First-principles data

Ti5ReMo2 (space group Pmm2) by HSE => enthalpy of formation -0.10 eV atom⁻¹